First-principles data

Al at the coincidence interface of Ru(0001) with β-Si3N4(0001), areal solute density 1/1.58 nm⁻², commensurate 25:3 surface cells, θ = 30°, ε(Si3N4) = 2.6%, 2.6% by RPBE (remark: not checked against measurements; an idealized interface, with no sites tried inside the Si3N4) -> energy change on moving the solute from a substitutional site in bulk Ru to the most stable segregation site -0.86 eV
a-InGaZnO (In:Ga:Zn = 2:2:1), Zn atom (bonded to 4 O; 3.38 Å from the defect) at interstitial H (charge +1; as a hydroxyl; nearest metals Zn at 2.3 Å, Zn at 2.5 Å, In at 2.7 Å, Ga at 2.9 Å and Ga at 3.0 Å) by r²SCAN (remark: not checked against measurements; a learned potential made the glass; includes a lasting rearrangement of the glass; without the cell's charged background, about 0.2 eV higher per unit of positive charge; with the core hole its sign may differ) -> Zn 1s binding energy shift in the initial-state approximation, relative to the Zn mean in the pristine film 0.17 eV, defect-induced initial-state shift in the Zn 1s binding energy of the same atom 0.12 eV
Mg3Hg [P63/mmc, No. 194], structure optimized with r2SCAN by GGA-PBEsol -> Sharvin conductance per unit area through the (0001) plane 0.368 ×10¹⁵ S/m², Sharvin conductance per unit area through the (10-10) plane 0.469 ×10¹⁵ S/m², Sharvin conductance per unit area through the (11-20) plane 0.471 ×10¹⁵ S/m², Sharvin conductance per unit area through the (10-11) plane 0.448 ×10¹⁵ S/m²
a-InGaZnO (In:Ga:Zn = 2:1:1), In atom (neighbours O at 2.10, 2.11, 2.16, 2.17 and 2.22 Å; nearest metal In at 3.15 Å; 2.14 Å from the defect) at an O vacancy (charge +2; the missing O was bonded to 4 In; nearest metals In at 2.1 Å, In at 2.5 Å, In at 2.6 Å, In at 2.7 Å and Zn at 3.6 Å) by LAK ΔSCF on r2SCAN geometries (remark: not checked against measurements; a learned potential made the glass; without the cell's charged background, about 0.2 eV higher per unit of positive charge) -> In 3d core-level binding energy shift relative to the In average in the defect-free film 0.51 eV
4H-silicon carbide, Pd_{Si} center, hexagonal Si site, spin moment 0 μB in charge state +2 and 1 μB in charge state +1 by DD-r2SCAN (remark: such values missed their lab check) -> photon energy of vertical emission on electron capture at charge +2, if radiative 2.75 eV, vertical photoionisation energy for electron release from charge state +1 3.31 eV, vertical emission energy for recombination of a valence band hole with the defect in charge state +1 0.20 eV, vertical photoionisation energy for hole release from charge state +2 0.75 eV
aqueous oxidation of the Si-C bond of Si(OH)3-CH2SiH3 (a cluster model of SiC or SiCO) by peracetic acid, 1 M etchant, +3 explicit H2O, multi-step oxidation by ωB97M-V/SMD//B3LYP-D4 (remark: this method missed its lab check; probably too high, as this functional overestimates saddles with a long O-O bond) -> electronic energy of the second transition state relative to the separated reactants (C-O forms, Si-C breaks, O-O breaks and 3 H transfers) 89.2 kJ/mol
substrate-free ZrO2 film 8 cation layers thick, cut parallel to the (112) plane of the tetragonal P42/nmc crystal, top and bottom surfaces each with 5 H2O added per 37 Å², Miller indices of the 3.6 × 3.6 × 5.2 Å cell by r2SCAN+rVV10 (remark: not checked against measurements; it may have no barrier to the lower form; some molecules are loosely bound and turn easily; sensitive to the arrangement of H; only metastable; the k-mesh can miss a band edge) -> E_vac − E_CBM(bulk) averaged over both faces 1.43 eV
m-HfO2 (P21/c), film constrained in plane to the (011) net of the polar phase, biaxially strained by +3%, in its own energetically favored orientation by r²SCAN (remark: not checked against measurements) -> one third of the trace of the static dielectric tensor at fixed strain 19.5, static permittivity normal to the film (at fixed strain, with its long axis at about 45° to the film's normal, its twofold axis in the film's plane and the normal within its obtuse angle) 20.1, average ion-clamped dielectric constant ε∞ 4.74, smallest principal static relative permittivity, strain-clamped 16.2, intermediate principal component of the static permittivity tensor (clamped) 20.7, largest principal static dielectric constant at fixed strain 21.6
beta-silicon nitride, V_{N}–Al_{Si}, charge 0, on the N site with 3 Si at 1.73 Å, atom: Al with 3 N at 1.81 Å, part of the defect by PBEsol ΔSCF on r2SCAN geometries (remark: such values missed their lab check, which had only other elements) -> Al 2p XPS chemical shift vs. Al on the Si site (q = -1) 1.23 eV
O-site N in amorphous In-Ga mixed oxide ([In]:[Ga] = 3:1), O site with Ga–O = 1.85 Å and In–O = 2.17, 2.31, 2.32 Å before defect formation, EF = E_CBM, chemical potentials from ½N2 and ½O2 by DD-PBE0 (remark: a learned potential made the glass; not checked against measurements, and a related check on crystals missed; a single hole may be bound too weakly; one site in one model; includes a lasting rearrangement of the glass) -> defect formation energy, q = 0 4.58 eV
(11-27)-twin boundary in WC-prototype TaN by RPBE (remark: not checked against measurements) -> work of separation into two free surfaces 3.29 J/m²
gaseous CH2OH, name: hydroxymethyl radical by binary-encounter-Bethe (BEB) theory on Hartree-Fock orbitals with an ωB97M-V threshold -> total electron-impact ionization cross section at the peak 4.49 Å²
layered hexagonal (held flat) ZnO with Mg on 33.3% of the cation sites, clamped to the wurtzite phase's (0001) plane at -1% biaxial strain, one quasi-random Zn32Mg16O48 cell by DFT-LDA (remark: not checked against measurements) -> energy referenced to the wurtzite film 270.1 meV per formula unit
gaseous CrS3⁺, doublet, rearranged, cation of: chromium trisulfide by ωB97X-D3(BJ) -> d_min(Cr–S) 2.105 Å
gas-phase reaction AlMe2Cl → AlMeCl + Me by a collision-limit estimate on ωB97M-V//PBE0-D3(BJ) (remark: not checked against measurements) -> upper-limit estimate of log10(k∞ / s⁻¹) at T = 200 °C -21.3, upper-limit estimate of log10(k∞ / s⁻¹) at T = 300 °C -14.4, upper-limit estimate of log10(k∞ / s⁻¹) at T = 400 °C -9.6
one additional F atom incorporated in an amorphous W2N matrix, in one cell, at the highest saddle of the easiest endless path, with nearby atoms W 2.07, N 2.24, N 2.27, N 2.35, W 2.49 Å away, without zero-point energy by RPBE on rescaled r2SCAN geometries (remark: not checked against measurements; the glass itself settled at a site, which makes this unsure; a most stable site has a host atom moved to another place, and a lower one may have been missed; for H in metallic glasses such barriers are mostly above the measured ones; a learned potential made the glass) -> Ea,diff 2.74 eV